[scalar-relativistic CCSD(T)] an isolated pair of neutral Li and Sb atoms, lowest electronic state found, relative to the separate atoms (remark: not checked against measurements): two-body interaction energy at 0.35 Å separation = 893.4 eV, two-body interaction energy at 0.4 Å separation = 636.7 eV, two-body interaction energy at 0.45 Å separation = 470.0 eV, two-body interaction energy at 0.5 Å separation = 357.4 eV, two-body interaction energy at 0.6 Å separation = 217.5 eV, two-body interaction energy at 0.7 Å separation = 134.2 eV
[rev-vdW-DF2//r²SCAN+rVV10] adsorbate-free amorphous Al₂O₃, RuO4 adsorbed, 1.11 nm² cell (remark: this method missed its lab check on desorption; one patch of a glass that a learned potential made): molecular ΔE_ads (negative for binding) = -1.32 eV
[ωB97M-V//r²SCAN+rVV10] amorphous GaF₃, reaction Ga(acac)* + 2 F* → Ga vacancy + GaF2(acac)(g) at a top Ga atom (originally bonded to 5 F), 1.39 nm² cell (remark: not checked against measurements; one site of one small amorphous model): ΔE_des of the etch product = 2.91 eV
[B2GP-PLYP-D3(BJ)//ωB97X-D3(BJ)] gaseous RuF2(OH)⁻, quintet, anion of: difluoro(hydroxo)ruthenium (remark: a ground state's spin is unsure): spin-state splitting E_triplet − E_quintet (no ZPE) = 0.08 eV
[rev-vdW-DF2] Se-site N₂ substitutional in a freestanding trigonal-prismatic (2H) WSe₂ monolayer (remark: the same atoms are lower as another defect; a lower bound, as the guest's own compounds aren't counted; not checked against measurements): ΔEf, neutral charge state, W-rich, N supplied by N₂ gas = 2.25 eV, ΔEf, neutral charge state, Se-rich, N supplied by N₂ gas = 2.99 eV
[RPBE//r²SCAN+rVV10] initially bare rutile TiO2(110), after adsorbing 3.5 HF per nm², 1.15 nm² cell (remark: a rebuilt layer, which a real surface needn't reach; sensitive to the slab's thickness): vacuum-level shift ΔE_vac from the unmodified surface, with the slab-interior potential as reference = 0.07 eV
[r²SCAN + SOC] Pb2P3O10 [Cm], r2SCAN structure, axes c < a < b: average Fermi velocity = 1.89 ×10⁵ m/s
[r²SCAN+rVV10] monoclinic (P21/c) Hf0.5Zr0.5O2 with Ho on 6.25% of the cation sites and compensating vacancies on 1.56% of the O sites, stress-free, one quasi-random Hf15Zr15Ho2O63 cell: effective CN of O = 3.4, average first-shell bond length of O = 2.137 Å
[PBEsol on r²SCAN geometries] additional Ir atom in F-doped silica glass (SiOF) with 7% F, Fermi level at mid-gap (remark: not checked against measurements; the glass is a bond-switching model): ground-state charge state = 0.00 e
[BEEF-vdW on rescaled rev-vdW-DF2 geometries] one chlorine atom incorporated on the silicon sublattice in the outermost plane of the silicon-terminated (011) face of PtSi, axes b < a < c, Cl relaxes off the site (remark: the same calculation in rev-vdW-DF2 missed its lab check on pure metals; metastable, as the impurity lies lower away from the site): energy to replace one silicon atom with chlorine, referred to gaseous HCl less half a molecule of H₂ and to solid silicon = -0.12 eV, energy of the impurity at this site relative to the same kind of site 5.1 Å deep (negative means more stable here) = -3.11 eV
[r2SCAN meta-GGA] interstitially incorporated Sb in amorphous InGaZnO₄, charge +5, mean over cells' lowest sites (remark: this method missed its lab check; a learned potential made the glass): distance between Sb and the closest atom = 1.94 Å
[r2SCAN meta-GGA] amorphous In-Ga-Zn oxide (In:Ga:Zn = 3:1:1), Zn atom (bonded to 5 O; 3.15 Å from the defect) at an O vacancy (charge 0; the missing O was bonded to 2 In and 2 Zn; nearest metals In at 1.8 Å, Zn at 2.0 Å, Zn at 2.1 Å, In at 2.4 Å and Zn at 3.2 Å) (remark: such values missed their lab check; a learned potential made the glass): ⁶⁷Zn NMR quadrupolar coupling parameter C_Q = -25.2 MHz, asymmetry parameter of the nuclear quadrupole interaction = 0.41
[rev-vdW-DF2 on r²SCAN+rVV10 geometries] normal-density SiO₂ continuous random network generated by bond switching, one CO molecule, at one cell's bottleneck, in a ring of 10 Si and 10 O atoms, centred 2.5 Å from the nearest atom of the undisturbed glass, closest contact O to O 2.68 Å (remark: not checked against measurements; the glass is a bond-switching model): permeation barrier (highest point on the lowest-barrier path through the glass, relative to the free gas) = 0.34 eV, activation energy for diffusion, from the most stable site to the top of the easiest path through the glass = 0.65 eV
[r²SCAN+rVV10] polar orthorhombic (Pca21) Hf0.5Zr0.5O2 with Ca on 3.12% of the cation sites and compensating vacancies on 1.56% of the O sites, (001) film at -3% biaxial strain, one quasi-random Zr16Hf15CaO63 cell, single domain, axis 1 the long one and 3 along the polarization as counted from fluorite (remark: not checked against measurements; functionals disagree widely): piezoelectric stress constant e33 = -0.49 C/m2
[HSE06-D3(BJ)//r²SCAN+rVV10 with a CCSD(T) cluster correction] otherwise H-terminated Si(001)-(2×1), reaction SiH2Cl2(g) → SiHCl2* + H* (dissociative adsorption) at the two atoms of one dimer (bare Si and bare Si), 2.36 nm² cell (remark: not checked against measurements): pre-reaction adsorption energy, negative when bound = -0.30 eV, energy of reaction, from isolated reactants to product = -2.48 eV
[r2SCAN meta-GGA] reduced-density amorphous InGaZnO₄ (ρ = 5.53 g cm⁻³), O atom (bonded to 2 Ga and 1 Zn; 2.57 Å from the defect) at an O vacancy holding two H (charge 0; as two H on metals; the missing O was bonded to 1 In, 1 Ga and 1 Zn; nearest metals Zn at 2.6 Å, In at 2.6 Å, Ga at 2.7 Å, Zn at 2.9 Å and Zn at 3.2 Å) (remark: such values missed their lab check; a learned potential made the glass): ¹⁷O quadrupolar coupling constant C_Q = 5.38 MHz, asymmetry parameter of the nuclear quadrupole interaction = 0.17